Simulation summary

We ran r2SCAN meta-GGA on ZrTaAlC(10-10) surface (space group P63mc) (t_film = 5.5 Å) and found that its DOS within ~0.2 eV of EF is 0.603 states/eV per atom.

When AgInSeTe (space group R3m) is calculated with BEEF-vdW, the DOS within ~0.2 eV of EF is 0.276 states/eV per atom and the avg. Fermi velocity vF is 3.106 10⁵ m/s.